Simulation summary

Ta3GeAs5 (C2) / PET-OMat-S (machine-learned potential) / bulk modulus B_0: 143 GPa
orthorhombic SrVNO₂ (#46) / mBEEF / direction-averaged hole mass m_h (harmonic mean): 1.322 m_0